Calculated properties

Crystal & Symmetry & System & Method & Remark & Result \\
\hline
gaseous SnEt4 & - & name: tetraethyltin & binary-encounter-Bethe (BEB) theory on G0W0 levels//ωB97X-D3(BJ) & not checked against measurements & total electron-impact ionization cross section at 10 eV 0.335 Å²; total electron-impact ionization cross section at 12 eV 1.36 Å²; total electron-impact ionization cross section at 15 eV 4.51 Å²; total electron-impact ionization cross section at 20 eV 11.5 Å²; total electron-impact ionization cross section at 30 eV 21.2 Å²; total electron-impact ionization cross section at 50 eV 28.3 Å² \\
Si(100)-(2×1), with one F on each dimer atom & - & etch step (*Si)2(*SiF)SiF → the surface without it + SiF2(g) (SiF2 leaving, with its neighbour's F; doped with P; P in place of a subsurface Si, two bonds from the site), 1.18 nm² cell & HSE06-D3(BJ)//r²SCAN+rVV10 & not checked against measurements; a state is metallic, and so sensitive to the k-mesh; its electronic state is in doubt & reaction energy (to the separated products, at the best site found) 4.24 eV \\
fluorine-terminated germanium (110) with one Ge-F bond per top-layer atom & - & etch step (*Ge)(*GeF)2GeF + H2O(g) → (*Ge)(*GeF)GeF(OH) + *GeHF (H2O breaking the Ge-Ge chain bond), A$_{cell}$ = 1.36 nm² & r²SCAN+rVV10 & this method missed its lab check on barriers & activation barrier (from the adsorbed state) 1.65 eV; transition-state energy (relative to the separated reactants) 1.03 eV; reverse barrier 0.73 eV \\
SiMe3Cl adsorbed on bare ZrN(100) & - & coverage 0.73 per nm², intact & rev-vdW-DF2 & the same calculation in r2SCAN+rVV10 missed its lab check; the program warned about an electronic state; at best metastable, as a reacted form is lower in r2SCAN+rVV10 & adsorption energy (negative if bound) -0.70 eV \\
4H-SiC & - & beryllium at the carbon position, 4H polytype, charge -1, spin 1/2, on the quasi-cubic site of C, about Cs symmetry, nucleus: C with 4 Si at 1.86 to 1.90 Å, 3.19 Å from the atom with the most spin, mean of 2 alike & r²SCAN on HSE06 geometries & in a test radical the isotropic part was over 25% off the all-electron value & isotropic ¹³C hyperfine coupling a 4.28 MHz; axial ¹³C hyperfine coupling b (A∥ = a + 2b) 1.88 MHz \\
perovskite CaTiO3 with 4 Bi for Ca and 4 Sc for Ti in 8 formula units & - & one quasi-random cell, stress-free, space group Cc, pseudocubic axes a ≤ b ≤ c & GGA-PBEsol & not checked against measurements & lattice constant a 3.942 Å; lattice constant b 3.942 Å; lattice constant c 3.961 Å; volume per formula unit 61.53 Å³ \\
vacuum-separated Hf$_{0.5}$Zr$_{0.5}$O$_{2}$ (100) slab containing 8 cation planes and constructed from the tetragonal structure (space group P42/nmc) & - & indexed on a 3.6 × 3.6 × 5.2 Å cell, Hf and Zr in alternate planes, with 1 × (3 O replaced by 2 N) on each face per 37 Å² cell & r²SCAN+rVV10 & not checked against measurements; it may have no barrier to the lower form; only metastable & mean cation Bader charge in cation layer 7 (counted from the face with the higher vacuum level) 2.59 e; mean cation Bader charge in cation layer 8 (counted from the face with the higher vacuum level) 2.44 e \\
TaC & Fm-3m & in tension along [100], other stresses relaxed & GGA-PBEsol & past the first instability in r2SCAN & true tensile stress (at 5% tensile strain) 28.2 GPa \\